Computed values

Compound; Symmetry; System; Functional; Remark; Result; measured
LiVSe2; P63/mmc; temperature: 300; DFT-r2SCAN; without scattering by spins; "lattice thermal conductivity in its best direction at 300 K by the Boltzmann equation in r2SCAN 9.04 W/(m K); mean lattice thermal conductivity with one isotope of each element at 300 K by the Boltzmann equation in r2SCAN 7.11 W/(m K); lattice thermal conductivity along a at 300 K by the Boltzmann equation in r2SCAN 9.04 W/(m K); lattice thermal conductivity along b at 300 K by the Boltzmann equation in r2SCAN 9.04 W/(m K); lattice thermal conductivity along c at 300 K by the Boltzmann equation in r2SCAN 2.04 W/(m K)"; -
Be₂Ge₅N₈; C2/m, no. 12; -; DFT-HSE06; -; theoretical band gap 3.91 eV; -
ScMgAl2; P42/mmc; (112) surface; r²SCAN+rVV10; -; work function 4.01 eV; -
InH₃; R3̄c, no. 167; -; DFT-r2SCAN; -; "density 4.07 g/cm³; cohesive energy 2.08 eV/atom; states at Fermi level 0.108 per eV per atom"; -
Sn₃TiO₈; Immm, no. 71; -; DFT-HSE06; -; "theoretical least direct gap 3.83 eV; theoretical band gap with spin-orbit coupling 3.83 eV; density 6.35 g/cm³; energy above competing phases 32 meV/atom"; -
Ru₄Nb₂ScEr; P4/mmm, no. 123; -; DFT-r2SCAN; 4f moments left out; net moment 0.00 μB per atom; -
BaCa3O4; R-3m; temperature: 300; Boltzmann equation in PET-MAD, on a structure that the potential relaxed and DFT didn't; -; "share of the lattice thermal conductivity that is tunnelling between modes at 300 K by the Boltzmann equation in a learned potential 28.41 %; share of the heat-carrying phonons' scattering that is by four-phonon collisions at 300 K by the Boltzmann equation in a learned potential 7.3 %; free path beyond which half of the heat is carried at 300 K by the Boltzmann equation in a learned potential 18.1 nm; lattice thermal conductivity along a at 300 K by the Boltzmann equation in a learned potential 2.08 W/(m K); lattice thermal conductivity along b at 300 K by the Boltzmann equation in a learned potential 2.08 W/(m K); lattice thermal conductivity along c at 300 K by the Boltzmann equation in a learned potential 2.04 W/(m K)"; -
ordered Sc₀.₂₅Al₀.₇₅N; Pmn2₁, no. 31; -; DFT-PBEsol; -; theoretical least direct gap 3.65 eV; -
TlBa6Zr6TaO21; R-3; (10-11) surface; DFT-r2SCAN; -; surface energy 1.50 J/m²; -
Cu₄PbSrO₄; P2₁/c, no. 14; -; r²SCAN+U; -; energy of formation -1.21 eV per atom; -
TiO2(B); C2/m; temperature: 300; DFT-r2SCAN; -; "lattice thermal conductivity in its best direction at 300 K by the Boltzmann equation in r2SCAN 10.74 W/(m K); mean lattice thermal conductivity with one isotope of each element at 300 K by the Boltzmann equation in r2SCAN 8.61 W/(m K); share of the heat-carrying phonons' scattering that is by four-phonon collisions at 300 K by the Boltzmann equation in r2SCAN 8.3 %; free path beyond which half of the heat is carried at 300 K by the Boltzmann equation in r2SCAN 46.6 nm; lattice thermal conductivity along a at 300 K by the Boltzmann equation in r2SCAN 7.78 W/(m K); lattice thermal conductivity along b at 300 K by the Boltzmann equation in r2SCAN 10.74 W/(m K)"; TiO2 (rutile, P42/mnm): thermal conductivity = 9 W/(m K) (in the basal plane, 273 K)
Ti₃ON₃; I4̄3m, no. 217; -; DFT-r2SCAN; -; net moment 0.00 μB per atom; -